Simulation summary

Formula & Space group & Functional & Maximum principal index of refraction at λ = 633 nm \\
\hline
Sr2YTaO6 & P21/c & r2SCAN with the gap of HSE06, with independent particles & 1.99 \\
monoclinic Ca$_{2}$Si$_{5}$N$_{8}$ & Cc & r2SCAN with the gap of HSE06, with independent particles & 2.00 \\